* Al3Hf (I4/mmm, tetragonal), free-standing [110] nanowire (d = 0.97 nm), D0₂₂ structure, 24 atoms per repeat, Al18Hf6: RPBE on rescaled r²SCAN geometries g(EF), electronic density of states per atom at the Fermi level 0.611 states/(eV atom)
* rearranged form of amorphous InGaZnO4 with OH, then modified (added HF: 5.2 per nm²), recoil ejection of Zn(OH2) from the surface, kick along the outward normal to the group Zn(OH2) as a whole, which has 2 Zn-O and 2 Zn-F bonds to the surface and whose Zn lies 2.09 Å below the highest atom, 1.16 nm² cell at 0 K, one trajectory after a recoil of 14.45 eV, the departing fragment being the kicked atoms with any ligands that hung on them, less any that have broken away: r²SCAN molecular dynamics (remark: may be off, as the trajectory didn't conserve energy well; a learned potential made the glass) F_max, restoring force on the departing fragment 5.57 eV/Å, rise of the departing fragment at the greatest force 2.21 Å
* RuO4 adsorption complex on clean Pt(111), non-dissociative adsorption, θ = 0.94 nm⁻²: rev-vdW-DF2 shortest adsorbate–surface O–Pt distance 2.04 Å
* V_O defect in the interface region of HfO2 on Si(001), a-HfO2, 1.1 Å from interface 1 = upper Si(001) surface in contact with HfO2: HISS (remark: one site in one model; shallow levels aren't counted) Fermi-level-independent charge state within the band gap of Si 0.00 e
* CuAl2 (copper dialuminide) (I4/mcm, tetragonal), freestanding 0.75-nm-thick (101)-oriented thin film, atomic layers: 12, termination: Al on Cu (both surfaces), as-cut outer layer spacing: 0.34 Å, adsorbate: O (ordered, top surface), coverage: 4.3 atoms/nm²: r²SCAN N(EF) per atom of the conductor 0.240 states/(eV atom)
* the reaction Ni(tmeda)Cl2* → NiCl2* + tmeda* on Ni/Si-terminated NiSi(111) precovered with 2.6 Si per nm², 1.54 nm² cell, tmeda: tetramethylethylenediamine: optB88-vdW//rev-vdW-DF2 (remark: the same calculation in rev-vdW-DF2 missed its lab check on clean surfaces' barriers; the saddle has no imaginary mode on a rigid slab; the surface itself rearranges; the clean surface's value is doubtful; DFT didn't follow the whole path; further bonds break past the saddle; it binds differently on the clean surface) ΔETS relative to the clean surface (gas-phase reference for both) 0.61 eV
* F-43m phase of AlP with Zn-for-Al substitution at 6.25% of the Al positions (doping level 1.5×10²¹ cm⁻³), neutral dopants on a regular lattice, r2SCAN cell of the dopant-free crystal, SOC off: r²SCAN (remark: not checked against measurements) cell volume times rms matrix element of the dopant potential between valence states separated by 0.81 Å⁻¹ and lying 0.16 eV from the band edge 80 eV Å³
* pristine (0001) facet of β-phase Si3N4, C atom (bonded to 3 H and C; one of 9 alike) of intact adsorbed Ta(NtBu)(NEt2)3, adsorbed at a surface density of 0.67 × 10¹⁴ per cm²: PBEsol ΔSCF on r²SCAN+rVV10 geometries (remark: not checked against measurements; the surface is metastable, as it has a lower form) core-level C 1s binding-energy shift (relative to C bonded to 3 H and C in gaseous Ta(NtBu)(NEt2)3, a mean over 9 such atoms) 0.68 eV
* reaction Hf(MeCp)(CH3)* → Hf(MeCp)* + CH3* on Hf/N-terminated HfN(100): harmonic transition-state theory on optB88-vdW//rev-vdW-DF2 (remark: the same calculation in rev-vdW-DF2 missed its lab check on barriers) lg(k_fwd/s⁻¹) at 200 °C -0.1, lg(k_fwd/s⁻¹) at 300 °C 2.2, lg(k_fwd/s⁻¹) at 400 °C 3.7, 300 °C reverse rate constant per site at unit coverages, log10(k/s⁻¹) 7.4
* CH3CH2OH(ads) → CH3CHOH(ads) + H(ads) on Ir(111) at a CO precoverage of 7.8 nm⁻², 1.03 nm² of surface per periodic cell: harmonic transition-state theory on rev-vdW-DF2 (remark: this method missed its lab check on clean surfaces' barriers; the layer rearranges into a higher form than its reference, and a lower one may exist) lg(k_fwd/s⁻¹) at 200 °C 2.5, lg(k_fwd/s⁻¹) at 300 °C 4.3, lg(k_fwd/s⁻¹) at 400 °C 5.5, 300 °C reverse rate constant per site at unit coverages, log10(k/s⁻¹) 6.0, log10 of the probability of reaction per impinging gas molecule at 300 °C, provided the layer does not block it -8.6
* α-tin monoxide, fluorine–indium complex (F(O)–In(Sn)), charge 0, atom: F with 3 Sn at 2.32 to 2.36 Å, 1 In at 2.51 Å and 4 O at 2.62 to 2.71 Å, part of the defect: r²SCAN QTAIM atomic charge of F in the ground state -0.84 e
* bilayer of GaSe-type Ga2SeTe (Se-Ga-Ga-Te from the bottom) on ZrSe2 in AbC BaaB stacking, stacking listed bottom to top, anions in uppercase, layers strained to a common in-plane lattice constant: r²SCAN+rVV10 (remark: not checked against measurements) VBM at Γ relative to the vacuum level above -5.114 eV, wavefunction weight on layer 1 from the bottom at the valence band edge Ev 0.00 %, wavefunction weight on layer 2 from the bottom at the valence band edge Ev 100 %, CBM at M vs. vacuum (top surface) -4.809 eV, layer-projected weight of the conduction band minimum (CBM) on layer 1 from the bottom 99 %, layer-projected weight of the conduction band minimum (CBM) on layer 2 from the bottom 1 %